Simulation summary

1. Cu2InAlSe4 in I-4, #82, +1.5% biaxial strain parallel to (001), zero out-of-plane strain: rSCAN calculated minimum direct band gap 0.565 eV
2. A15 Cr3Ge, -4.5% biaxial strain parallel to (111), zero out-of-plane strain: LDA electronic density of states near the Fermi level (within about 0.2 eV) 0.675 states/eV per atom
3. WRuIr2 in Amm2, #38: r2SCAN cell volume per atom 14.3 Å3/atom
4. Ag2GaBSeS3 in P1: r2SCAN average high-frequency dielectric constant 7.018, n_avg (long-wavelength limit, mean over directions) 2.649